{"compound": "CCHCHC(ads) on Ir(100)", "method": "r²SCAN+rVV10//rev-vdW-DF2", "remark": "the same calculation in rev-vdW-DF2 missed its lab check", "ΔEf [CH4(g)/H2(g) reference] [eV]": 3.90}
{"compound": "Al* on Rh(211) with 5.6 pre-adsorbed Al* per nm²", "system": "periodic surface cell of 1.78 square nanometres", "method": "RPBE//rev-vdW-DF2", "remark": "the same calculation in rev-vdW-DF2 missed its lab check on clean surfaces", "E_f vs. bulk Al [eV]": -1.17}
{"compound": "CH2C(CH)N adsorbed on Al/Cu-terminated θ-CuAl2(101)", "method": "r²SCAN+rVV10//rev-vdW-DF2", "remark": "the same calculation in rev-vdW-DF2 missed its lab check", "formation energy E_f with respect to gaseous CH4, NH3 and H2 [eV]": 3.53}
{"compound": "Al_Zn near the a-Al2O3/a-InGaZn4O7 interface", "system": "2.4 Å into the amorphous InGaZn4O7 from interface 2, at a site bonded to 4 O, Fermi level at the VBM of amorphous InGaZn4O7, against fcc Al and hcp Zn", "method": "r²SCAN", "remark": "one site in one model; not checked against measurements", "defect formation energy in charge state +1 [eV]": -5.18}
{"compound": "an O vacancy near the interface of GeO2 on Ge(111)", "system": "3.0 Å into the amorphous GeO2 from interface 1, at a site bonded to 2 Ge, Fermi level at the VBM of Ge, against O2 molecules", "method": "HSE", "remark": "one site in one model; not converged with the cell's size; not checked against measurements", "defect formation energy in charge state +2 [eV]": 4.81}
{"compound": "near-interface Si vacancy at pseudomorphic Ge on Si(001)", "system": "4.8 Å into the Si from interface 1, at a site bonded to 4 Si, Fermi level at the VBM of Ge, against Si", "method": "HSE", "remark": "one site in one model; not checked against measurements", "defect formation energy in charge state 0 [eV]": 4.12, "defect formation energy in charge state -1 [eV]": 3.91, "defect formation energy in charge state -2 [eV]": 3.81}
{"compound": "near-interface N vacancy in Al2O3/Al0.25Ga0.75N(0001)", "system": "1.5 Å into the Al0.25Ga0.75N from interface 1, the Ga face, (0001), of Al0.25Ga0.75N against Al2O3, at a site bonded to 1 Al + 3 Ga, Fermi level at the VBM of Al0.25Ga0.75N, against N2 molecules", "method": "HSE", "remark": "one site in one model; the defect moves or rebonds away from this site; a lower state of another sort isn't counted; not converged with the cell's size; not checked against measurements", "defect formation energy in charge state +3 [eV]": -2.93}
{"compound": "Mo(HCl)(NH2)Cl4(ads) on β-Mo2N(001) (Mo/N-term.)", "method": "rev-vdW-DF2", "remark": "this method missed its lab check; some starts fell apart, so it may be short-lived", "formation energy relative to Mo(s), HCl(g), NH3(g) and H2(g) [eV]": -5.24}
{"compound": "H_i near the SiO2/GaN interface, both polar faces of GaN", "system": "1.8 Å into amorphous SiO2 from interface 1 (Ga face, (0001), of GaN against SiO2), bonded to 1 O at charge +1 and to 1 Si at charge -1, EF at the GaN VBM, vs. H2 molecules", "method": "HISS", "remark": "one site in one model; includes a wider rearrangement of the stack; not checked against measurements", "defect formation energy in charge state -1 [eV]": 3.61}
{"compound": "Cl-covered (3.0 atoms/nm²), Al/Rh-terminated RhAl(110) surface with one H adatom added", "system": "periodic surface cell of 1.01 square nanometres", "method": "RPBE//rev-vdW-DF2", "remark": "the same calculation in rev-vdW-DF2 missed its lab check on clean surfaces", "ΔEf (vs. H2(g)) [eV]": -0.40, "ΔΔE_ads vs. clean surface (positive = weaker binding) [eV]": -0.04}
{"compound": "SiClF2 adsorbed on the Si-terminated HfSi(210) surface (b < c < a)", "method": "optB88-vdW//rev-vdW-DF2", "remark": "the same calculation in rev-vdW-DF2 missed its lab check", "E_f (vs. HF(g), SiH4(g), HCl(g), H2(g)) [eV]": -4.87}
{"compound": "AlClF adsorbed on Al-terminated Ni2Al3(10-11)", "method": "RPBE//rev-vdW-DF2", "remark": "the same calculation in rev-vdW-DF2 missed its lab check", "formation energy relative to Al(s), HCl(g), HF(g) and H2(g) [eV]": -3.20}
{"compound": "As monovacancy near the interface of HfO2-capped, In-terminated InAs(001)", "system": "1.9 Å into the InAs from interface 1, the upper cation-terminated (001) face of InAs against HfO2, at a site bonded to 4 In, Fermi level at the VBM of InAs, against grey As", "method": "r²SCAN", "remark": "one site in one model; includes a wider rearrangement of the stack; not converged with the cell's size; not checked against measurements", "defect formation energy in charge state -1 [eV]": 3.15, "defect formation energy in charge state -3 [eV]": 4.81}
{"compound": "Sn on Ga's site near the interface of amorphous SiO2 on amorphous InGaZnO4 (model 2)", "system": "3.9 Å into the amorphous InGaZnO4 from interface 1, at a site bonded to 4 O, Fermi level at the VBM of amorphous InGaZnO4, against grey Sn and α-Ga", "method": "HISS", "remark": "one site in one model; a hybrid's energy for a metal is a doubtful reference; not checked against measurements", "defect formation energy in charge state +1 [eV]": -1.75}
{"compound": "interstitial H atom in the vicinity of the a-Al2O3/a-SiO2 interface", "system": "within amorphous Al2O3, 3.0 Å off interface 1, attached to 1 O in charge state q = +1, to 2 Al in charge state q = -1, electron chemical potential at the VBM of a-Al2O3, H2 molecules as reference", "method": "HISS", "remark": "one site in one model; not checked against measurements", "defect formation energy in charge state -1 [eV]": 5.19}
{"compound": "interstitial O atom in the vicinity of the a-Al2O3/a-InGa3Zn2O8 interface", "system": "2.2 Å into the amorphous InGa3Zn2O8 from interface 1, bonded to 1 Al + 1 In + 1 Zn at charge +2, bonded to 2 Al + 1 Ga + 1 Zn at charge -2, Fermi level at the VBM of amorphous InGa3Zn2O8, against O2 molecules", "method": "r²SCAN", "remark": "one site in one model; the defect moves or rebonds away from this site; its depth differs with its charge; not checked against measurements", "defect formation energy in charge state -2 [eV]": 2.57}